Within r2SCAN, tetragonal AgCs2F4 is found to have a ⟨V_Bader⟩(Cs) of 34.7 Å^3, a ⟨V_Bader⟩(Ag) of 14.4 Å^3 and a ⟨V_Bader⟩(F) of 15.3 Å^3.
magnesium sulfate (MgSO4) [#31] was studied in r2SCAN, where its ⟨V_Bader⟩(Mg) equals 5.0 Å^3, its ⟨V_Bader⟩(S) equals 3.3 Å^3 and its ⟨V_Bader⟩(O) equals 14.0 Å^3.